| compound | space group | system | functional | theoretical band gap [eV] |
|---|---|---|---|---|
| TaWS₂Se₂ | P3m1 | +2% biaxial strain parallel to (0001) | HSEsol | 0.00 |
| ordered Al₀.₆In₀.₄P₀.₈Sb₀.₂ | P1 | - | GW (G₀W₀@PBE) | 2.02 |